Computed values

3C-GaP, Ga self-interstitial, overall spin moment 1 μB when the defect charge is +2, 0 μB when it is +1, metastable arrangement when it is +1 by DD-r²SCAN (remark: such values missed their lab check) -> relaxation energy in charge state +2, from the equilibrium geometry of charge state +1 0.11 eV, mean number of phonons emitted (Huang–Rhys factor) on relaxing in charge state +2 from the charge +1 geometry 3.2, effective phonon energy ħΩ in charge state +2, along the +2/+1 configuration coordinate 33 meV, relaxation energy in charge state +1, from the equilibrium geometry of charge state +2 0.11 eV, mean number of phonons emitted (Huang–Rhys factor) on relaxing in charge state +1 from the charge +2 geometry 3.0, effective phonon energy ħΩ in charge state +1, along the +2/+1 configuration coordinate 33 meV